DFT results

With r²SCAN, we obtain for AsBaFeH (P4/nmm) a volume of 20.6 Å³/atom.

With r²SCAN, we obtain for C3Th4 (Pm-3m) a bulk modulus of 118 GPa.

Calculations on GdHO2 (P21/m) with r²SCAN yield a net magnetic moment of 0.00 μB/atom.

Calculations on BeRe2O8 (P-3m1) with HSE yield a computed least direct gap of 5.23 eV.

With r²SCAN+rVV10, we obtain for CEuO3 (P63mc) a formation energy of -2.41 eV/atom.

With r²SCAN, we obtain for Ac2AgIn (P4/mmm) a bulk modulus of 46 GPa.

With r²SCAN+rVV10, we obtain for P2S6Ti (R3) a net magnetic moment of 0.00 μB/atom.

With r²SCAN+rVV10 with independent particles and HSE06's gap, where absorption reaches 1 per μm, we obtain for Pd3SeS3Cl2 (Cm) (gap: HSE06, wavelength: 2000, thickness: 500) (remark: by direct transitions alone, 0.58 eV above the indirect gap) a photon energy at which absorption reaches 1 per μm of 1.85 eV.